Simulation summary

HSE06 on r2SCAN geometries run on underdense amorphous InGaZnO₄ of density 5.24 g/cm³, Zn atom (neighbours O at 1.97, 2.00 and 2.04 Å; H at 1.63 Å; nearest metal Zn at 2.67 Å; 1.63 Å from the defect) at an O vacancy holding two H (charge +2; as one H on metal and a hydroxyl; the missing O was bonded to 2 In and 2 Zn; nearest metals Zn at 1.9 Å, Zn at 2.0 Å, In at 2.3 Å, In at 2.7 Å and Ga at 3.5 Å) (remark: such values missed their lab check; a learned potential made the glass; the sign means little, as η is near 1) finished: ⁶⁷Zn quadrupolar coupling constant C_Q = -15.2 MHz, EFG asymmetry parameter η = 0.93